Simulation summary

HSE gives interstitial B in rutile SnO2 (space group P42/mnm) (remark: further charges may be stable) a trap level Et − Ev (3+/2+) of 2.62 eV, a trap depth Ec − Et (3+/2+) of 0.22 eV, a trap level Et − Ev (2+/1+) of 2.74 eV, a trap depth Ec − Et (2+/1+) of 0.10 eV, a trap level Et − Ev (1+/0) of 2.81 eV and a trap depth Ec − Et (1+/0) of 0.03 eV.
HSE gives the Co_Cu defect in CdCu2GeS2Se2 (space group C2, No. 5) a trap level Et − Ev (1+/0) of 0.99 eV and a trap depth Ec − Et (1+/0) of 0.21 eV.
HSE predicts that Cr on Al's site in amorphous HfAl2O5 (mean over sites) (remark: this method failed its lab check; a learned potential made the glass) has a trap level Et − Ev (3+/2+) of 0.66 eV and a trap depth Ec − Et (3+/2+) of 5.07 eV.
HSE predicts that the Sm_Hf defect in CdI2-type hafnium(IV) selenide (remark: 4f levels left out) has a trap level Et − Ev (0/1-) of 0.01 eV and a trap depth Ec − Et (0/1-) of 1.17 eV.
DD-RSH-CAM predicts that the Va_Br defect in potassium hexabromoselenate(IV) (space group P4/mnc, No. 128) (site 8h at 0.21 0.3 0) has a trap level Et − Ev (1+/0) of 1.69 eV, a trap depth Ec − Et (1+/0) of 1.52 eV, a trap level Et − Ev (0/1-) of 2.14 eV and a trap depth Ec − Et (0/1-) of 1.07 eV.
r2SCAN with HSE06 band edges gives the N_O defect in tetragonal diarsenic pentoxide (site 8b at 0.02 0.76 0.67) a trap level Et − Ev (0/1-) of 2.33 eV and a trap depth Ec − Et (0/1-) of 1.35 eV.
HSE predicts that the Va_O defect in Ba4O3 (space group P-43m, No. 215) has a trap level Et − Ev (0/1-) of 0.37 eV and a trap depth Ec − Et (0/1-) of 0.08 eV.
r²SCAN gives the Ni_Hf defect in non-crystalline O0.6667Hf0.1667Si0.1667 (mean over sites) (remark: the same calculation in HSE06 failed its lab check; a learned potential made the glass) a trap level Et − Ev (1-/2-) of 1.61 eV and a trap level Et − Ev (2-/3-) of 4.31 eV.
HSE predicts that the Va_Ca defect in CaO3Sr2 (space group P-3m1, No. 164) (remark: further charges may be stable) has a trap level Et − Ev (2+/1+) of 0.57 eV and a trap depth Ec − Et (2+/1+) of 4.30 eV.
DD-RSH-CAM predicts that Te on Sb's site in RhSbS3 (space group Pnma) (remark: further charges may be stable) has a trap level Et − Ev (1+/1-) of 0.62 eV and a trap depth Ec − Et (1+/1-) of 0.56 eV.
HSE predicts that the Ca_La defect in rhombohedral lanthanum aluminum oxide has a trap level Et − Ev (1+/0) of 0.13 eV, a trap depth Ec − Et (1+/0) of 5.33 eV, a trap level Et − Ev (0/1-) of 0.27 eV and a trap depth Ec − Et (0/1-) of 5.20 eV.
r2SCAN with HSE06 band edges gives the H_O defect in zincite (zinc(II) oxide) (remark: further charges may be stable) a trap level Et − Ev (1+/0) of 2.49 eV. Experimentally, ZnO (P63mc) has a defect level below the conduction band of 60 meV (for H, shallow donor, muonium as hydrogen analogue, muSR).
r2SCAN with HSE06 band edges predicts that the Nb_Hf defect in Hf3O8Ti (space group I-42m, No. 121) (site 4d at 0 0.5 0.25) (remark: further charges may be stable) has a trap level Et − Ev (1+/0) of 4.07 eV, a trap depth Ec − Et (1+/0) of 1.09 eV, a trap level Et − Ev (0/1-) of 4.48 eV and a trap depth Ec − Et (0/1-) of 0.68 eV.
HSE predicts that the Sc_In defect in InScSe2 (space group R3m, No. 160) (remark: further charges may be stable) has a trap level Et − Ev (1+/0) of 0.24 eV and a trap depth Ec − Et (1+/0) of 0.15 eV.
r2SCAN with HSE06 band edges predicts that the Ni_Ta defect in BiO19Ta7 (space group P-6c2, No. 188) (site 2c at 1/3 2/3 0) (remark: further charges may be stable) has a trap level Et − Ev (2+/1-) of 1.03 eV and a trap depth Ec − Et (2+/1-) of 3.39 eV.
HSE gives the O_Sb defect in Ga4Sb2SeSn (space group I-42m, No. 121) a trap level Et − Ev (1+/1-) of 0.28 eV and a trap depth Ec − Et (1+/1-) of 0.39 eV.
r2SCAN with HSE06 band edges gives the S_F defect in Au2F8Zn (space group P21/c, No. 14) (site 4e at 0.44 0.7 0.28) a trap level Et − Ev (2+/1+) of 0.22 eV.
DD-RSH-CAM gives Te vacancy in BaYCuTe3 (space group Cmcm) (site 8f at 0 0.36 0.56) (remark: further charges may be stable) a trap level Et − Ev (2+/0) of 0.98 eV and a trap depth Ec − Et (2+/0) of 0.38 eV.
HSE predicts that the W_Ta defect in Pt3Se8Ta2 (space group Pbam, No. 55) (remark: further charges may be stable) has a trap level Et − Ev (1+/0) of 0.95 eV and a trap depth Ec − Et (1+/0) of 0.22 eV.
r²SCAN predicts that the Ag_i defect in non-crystalline O0.5714Al0.2857Mg0.1429 (mean over sites) (remark: the same calculation in HSE06 failed its lab check; a learned potential made the glass) has a trap level Et − Ev (3+/2+) of -0.63 eV and a trap level Et − Ev (3+/1+) of -0.46 eV.
r2SCAN with HSE06 band edges predicts that the N_F defect in BFN2Sr2 (space group Pnma, No. 62) (remark: further charges may be stable) has a trap level Et − Ev (3+/1+) of 0.07 eV.
HSE gives the N_Sn defect in antiperovskite Ca3OSn (space group Pm-3m, No. 221) (remark: further charges may be stable) a trap level Et − Ev (1+/0) of 0.32 eV and a trap depth Ec − Et (1+/0) of 0.05 eV.
HSE gives the O_F defect in tilasite (AsCaFMgO4) a trap level Et − Ev (3+/2+) of 0.17 eV, a trap depth Ec − Et (3+/2+) of 6.15 eV, a trap level Et − Ev (0/1-) of 3.27 eV and a trap depth Ec − Et (0/1-) of 3.05 eV.
HSE gives the Va_P defect in pyrite-type platinum diphosphide (space group Pa-3, No. 205) a trap level Et − Ev (2-/3-) of 1.34 eV and a trap depth Ec − Et (2-/3-) of 0.34 eV.